When Si on Hf's site next to Y on Hf's site in HfO2 [Pca21] (charge 0, spin 1/2, about C1 symmetry, nucleus: O with 3 Hf at 2.08 to 2.22 Å and 1 O at 2.19 Å, 2.19 Å from the atom with the most spin) is calculated with HSE06 hybrid DFT (remark: a lower, rearranged state exists; the electron may be partly the host's own), the p-projected spin magnetization within the atom's PAW sphere is 0.299 electrons. We ran HSE06 hybrid DFT on the fluorine-manganese pair (F_i–Mn_Ga) in gallium(III) nitride (charge -1, spin 2, about Cs symmetry, nucleus: N with 1 Mn at 1.95 Å and 3 Ga at 1.95 to 1.96 Å, 1.95 Å from the atom with the most spin) and found that its p-projected spin magnetization within the atom's PAW sphere is -0.027 electrons. When the copper-gallium pair (Cu_i–Ga_Al) in sapphire (aluminium oxide) (charge +2, spin 1/2, about C1 symmetry, nucleus: O with 4 Al at 1.90 to 2.10 Å and 1 Cu at 2.00 Å, 2.0 Å from the atom with the most spin) is calculated with HSE06 hybrid DFT, the p-projected spin magnetization within the atom's PAW sphere is 0.036 electrons. We ran HSE06 hybrid DFT on substitutional osmium on the zirconium site (Os_Zr) in monoclinic zirconium oxide (charge +1, spin 3/2, about C1 symmetry, nucleus: O with 1 Os at 1.94 Å and 2 Zr at 2.23 to 2.25 Å, 1.94 Å from the atom with the most spin) and found that its p-projected spin magnetization within the atom's PAW sphere is 0.124 electrons.